DFT results

bixbyite indium oxide [Ia-3], substitutional Ca impurity at the In site (Ca_In), +1 charge state on the C2 indium site, excluding phonon scattering by free carriers
functional: r2SCAN + T-matrix and Boltzmann transport
remark: this method missed its lab check on dopants that give free carriers; the defect's scattering is probably a little low
defect density required to reduce the lattice thermal conductivity by 10% at room temperature: 4.6e+19 cm⁻³
defect density required to reduce the lattice thermal conductivity by 50% at room temperature: 7.6e+20 cm⁻³